DFT results

low-density amorphous InGaZnO4 (5.53 g/cm³), O atom (of a hydroxyl; neighbours Zn at 2.05 Å (which has 4 O), In at 2.12 Å (5 O); H at 0.967 Å; 0.97 Å from the defect) at interstitial H (charge +1; as a hydroxyl; nearest metals In at 2.5 Å, Zn at 2.6 Å, Zn at 2.8 Å, Ga at 2.9 Å and Zn at 3.2 Å) by HSE06 on r2SCAN geometries (remark: such values missed their lab check; a learned potential made the glass) -> C_Q(¹⁷O) -6.33 MHz, quadrupolar asymmetry parameter η_Q 0.56